Cs₅KI₆ (C2/m) / r²SCAN+rVV10 / NN K–I separation: 3.60 Å / NN Cs–I separation: 3.79 Å
Y₂Mn₂GeSiC (Cm) / r2SCAN meta-GGA / occupied Ge 4p band center relative to the Fermi level: -3.14 eV / 3p orbital population per Si atom (occupied states): 3.2 / occupied Si 3p band center relative to the Fermi level: -3.16 eV / 2p orbital population per C atom (occupied states): 3.4 / occupied C 2p band center relative to the Fermi level: -3.27 eV